First-principles data

crystal; system; functional; remark; result
InGaZnO4 quenched into the amorphous state at 3 K ps⁻¹; "O atom (bonded to 1 In and 2 Ga; 2.95 Å from the defect) at an O vacancy (charge +2; the missing O was bonded to 2 In, 1 Ga and 1 Zn; nearest metals In at 2.4 Å, In at 2.5 Å, Zn at 2.5 Å, Ga at 2.9 Å and Ga at 3.4 Å)"; DFT-r2SCAN; "such values missed their lab check; a learned potential made the glass"; "quadrupole coupling C_Q of ¹⁷O 4.73 MHz; field-gradient asymmetry η 0.82"
[SiF(OH)4]⁻ in aqueous solution; trigonal bipyramidal, singlet; ωB97M-V/SMD//B3LYP-D4 with 12 explicit outer waters; -; total intrinsic atomic orbital charge on the outer waters -0.16 e
gas-phase dissociation IMe⁺ → C5H7N2 (SMILES [CH2]n1[c-][n+](C)cc1) + H⁺; parent molecule: 1,3-dimethylimidazol-2-ylidene; ωB97M-V//ωB97X-D3(BJ); not checked against measurements; dissociation energy at 0 K 9.65 eV
beryllium-doped HfO2 in the polar Pca2_1 phase, Be on 9.38% of cation sites with compensating V_O on 4.69% of O sites; stress-free, one quasi-random Hf29Be3O61 cell; DFT (LDA); "not checked against measurements; the polar phase is strongly distorted; a more distorted form of the stress-free polar phase is lower"; "lattice constant a 5.145 Å; lattice constant b 4.994 Å; lattice constant c 4.976 Å"